| Formula | Case | Theory | Remark | Energy barrier from the adsorbed reactants to the transition state [eV] | Transition-state energy relative to the separated reactants [eV] | Backward barrier [eV] | Effective barrier (largest energy rise from an earlier to a later state along the pathway) [eV] |
|---|---|---|---|---|---|---|---|
| α-cristobalite SiO2(101) with a surface chlorine density of 4.9 nm⁻² | etch step (*O)3SiCl + Cl2(g) → (*O)2SiCl2 + *OCl (Cl2 breaking the Si-O back bond), lateral cell size: 1.63 nm² | r²SCAN+rVV10 | this method missed its lab check on barriers; a lower path may exist | 2.99 | 2.72 | 0.63 | 2.99 |